Calculated properties

formula	symmetry	system	method	remark	result
HgZrO₃	C2/m	-	r2SCAN+D4	without LO-TO splitting	highest zone-center phonon 746 cm⁻¹
NaAuF₄	P4/mcc	-	r²SCAN	-	electronic permittivity 2.54; lowest optical vibration 32 cm⁻¹; highest vibration at Γ, with the longitudinal shift 647 cm⁻¹; frequency of Na in step with its own copies 162 cm⁻¹
LuSCl	Pbcn	-	r2SCAN+D4	-	formation energy -2.45 eV per atom
TlNi2Te2	I4/mmm	-	r2SCAN+rVV10	-	density 8.48 g/cm³; energy above competing phases 48 meV/atom; cohesive energy 3.62 eV/atom; states at Fermi level 0.53 per eV per atom
IrP	Pnma	-	r²SCAN	-	density 12.87 g/cm³; cohesive energy 5.70 eV/atom; states at Fermi level 0.326 per eV per atom
defect chalcopyrite ZnGa₂S₄	-	temperature: 300, bands: hse06, carriers: holes, doping: 19	phonons at Γ and the response to a field (r2SCAN)	-	static permittivity, as AMSET was given it 8.6; polar phonon's effective energy 39 meV
TaMo	Cmmm	-	r²SCAN	-	density 13.77 g/cm³; energy above competing phases -11 meV/atom; cohesive energy 6.90 eV/atom; states at Fermi level 0.70 per eV per atom
BiN	P63/mmc	-	r²SCAN	-	density 10.79 g/cm³; energy above competing phases 1023 meV/atom; states at Fermi level 0.16 per eV per atom